First-principles data

compound & symmetry & method & volume [Å3/atom] \\
\hline
V5Mo3 & Pmm2 & HSE06 hybrid DFT & 14 \\